DFT results

[transition-state theory with Eckart tunneling on PBE0-D3(BJ)//ωB97X-D3(BJ)] gas-phase ligand exchange SiH3N(CH3)2 + Si(CH3)3(N(CH3)2) → SiH2(N(CH3)2)2 + SiH(CH3)3 (remark: not checked against measurements; part of the path wasn't followed, so the barrier may be higher): log10(k∞/cm³ molecule⁻¹ s⁻¹) at 100 °C = -31.2, log10(k∞/cm³ molecule⁻¹ s⁻¹) at 200 °C = -28.3, log10(k∞/cm³ molecule⁻¹ s⁻¹) at 300 °C = -26.3, log10(k∞/cm³ molecule⁻¹ s⁻¹) at 400 °C = -24.9
[rev-vdW-DF2] CH3OH on Ir(211) in the presence of preadsorbed EtCp (1.6 ligands/nm²), surface cell area 1.82 nm² (remark: this method missed its lab check on clean surfaces; the clean surface's cell may differ in width): ΔΔE_ads vs. clean surface (positive = weaker binding) = 0.15 eV